Calculated properties

Formula & Space group & Case & Method & Remark & Result \\
\hline
α-alumina & R$\bar{3}$c & Pd$_{\mathrm{Al}}$ defect, spin-polarized, total moment 2 μB at charge state -1 and 1 μB at charge state -2 & HISS & the carrier changes its orbital on the way; from an extrapolated curve; such barriers missed their lab check, and real ones can be far lower & classical electron-capture energy barrier from the crossing of the configuration-coordinate curves, initial charge -1 0.39 eV \\
the aqueous conversion of [MgF(H2O)5]⁺ (octahedral, singlet) to [MgF(H2O)4]⁺ (trigonal bipyramidal, singlet) & - & balanced by liquid water & PBE0-D3(BJ)/SMD//B3LYP-D4 with no outer waters & not checked against measurements & standard ΔG at 25 °C 6.5 kJ mol⁻¹ \\